Calculated properties

At the rev-vdW-DF2 level, RuIr8(NH3)2(AsS)8(S2) (space group P21/c, no. 14) shows a net magnetic moment μ of 0.00 Bohr magnetons per atom.
According to r²SCAN, Al2NbN4H2 (space group P63/mmc, no. 194) (remark: the magnetic order is undecided) has a net magnetic moment μ of 0.09 Bohr magnetons per atom.
At the r²SCAN level, LiYHf5Zr10O30 (space group P1) shows a net magnetic moment μ of 0.00 Bohr magnetons per atom.
At the r²SCAN level, Ca4Ir2Si (space group P4/mmm) shows a net magnetic moment μ of 0.00 Bohr magnetons per atom.
At the PBEsol level, LaHf2N3 (space group P-3m1) shows a net magnetic moment μ of 0.00 Bohr magnetons per atom.
At the PBEsol level, Sc3ZrC3 (space group I4132, no. 214) (remark: the magnetic order is undecided) shows a net magnetic moment μ of 0.13 Bohr magnetons per atom.
At the PBEsol level, KNa2SbO4 (space group P2/c, no. 13) shows a net magnetic moment μ of 0.00 Bohr magnetons per atom.
According to r²SCAN, BeCo2O4 (space group Fd-3m, no. 227) has a net magnetic moment μ of 0.00 Bohr magnetons per atom.